DFT results

Compound, Symmetry, System, Theory, Remark, Result
a-SiN₁.₃₃₃, -, "point defect Ru_Si, mean over sites", HSE06, this method failed its lab check in oxides; a learned potential made the glass, transition level above valence band (+1/0) 0.66 eV; transition level below conduction band (+1/0) 3.55 eV; transition level above valence band (0/-1) 1.85 eV; transition level below conduction band (0/-1) 2.36 eV; transition level above valence band (-1/-2) 2.78 eV; transition level below conduction band (-1/-2) 1.43 eV
monoclinic silicon arsenide, -, "point defect O_As, site 4i at 0.33 0 0.33", DD-RSH-CAM, -, transition level above valence band (+1/-1) 0.40 eV; transition level below conduction band (+1/-1) 1.18 eV
copper niobium oxide (CuNb₃O₈), #14, point defect Mg_Cu, HSE06, further charges may be stable, transition level above valence band (+1/0) 1.37 eV; transition level below conduction band (+1/0) 0.41 eV
BiCuOSe (bismuth copper oxyselenide), #129, point defect V_Se, HSE06, further charges may be stable, transition level above valence band (+2/0) 0.74 eV; transition level below conduction band (+2/0) 0.39 eV
hexagonal antiperovskite Ba₃SbN, -, point defect Cr_Ba, r2SCAN+rVV10 with HSE06 band edges, further charges may be stable, transition level above valence band (+2/+1) 0.50 eV; transition level above valence band (+1/0) 0.78 eV; transition level below conduction band (+1/0) 0.65 eV
HfZrO₄ (HZO), #65, point defect Fe_Hf, r2SCAN with HSE06 band edges, -, transition level above valence band (+1/0) 1.19 eV; transition level above valence band (0/-1) 1.34 eV
monoclinic AlNbO4, C2/m, Nb on Al's site, r2SCAN with HSE06 band edges, further charges may be stable, transition level above valence band (+2/+1) 3.80 eV; transition level below conduction band (+2/+1) 1.32 eV; transition level above valence band (+1/0) 4.33 eV; transition level below conduction band (+1/0) 0.78 eV; transition level above valence band (0/-1) 4.58 eV; transition level below conduction band (0/-1) 0.54 eV
double perovskite barium indium niobate, -, point defect Ti_Nb, r2SCAN with HSE06 band edges, further charges may be stable, transition level above valence band (+1/0) 0.90 eV
cesium aluminum antimonide (Cs₃Al₂Sb₃), #11, "point defect Al_Sb, site 2e at 0.32 0.25 0.46", DD-RSH-CAM, -, transition level above valence band (+2/+1) 0.44 eV; transition level below conduction band (+2/+1) 1.01 eV; transition level above valence band (+1/0) 0.54 eV; transition level below conduction band (+1/0) 0.92 eV; transition level above valence band (0/-1) 1.19 eV; transition level below conduction band (0/-1) 0.27 eV
kyanite (Al₂SiO₅), -, "point defect Al_Si, site 2i at 0.31 0.29 0.67", DD-RSH-CAM, further charges may be stable, transition level above valence band (+1/0) 1.99 eV; transition level below conduction band (+1/0) 8.00 eV
ScNbO₄ (scandium niobate), #30, point defect Nb_Sc, r2SCAN with HSE06 band edges, -, transition level above valence band (+2/+1) 3.88 eV; transition level below conduction band (+2/+1) 1.04 eV; transition level above valence band (+1/0) 4.29 eV; transition level below conduction band (+1/0) 0.63 eV; transition level above valence band (0/-1) 4.42 eV; transition level below conduction band (0/-1) 0.50 eV
BeGeAs2, I-42d, O on As's site, HSE06, -, transition level above valence band (0/-1) 0.60 eV; transition level below conduction band (0/-1) 0.69 eV; transition level above valence band (-1/-2) 1.04 eV; transition level below conduction band (-1/-2) 0.25 eV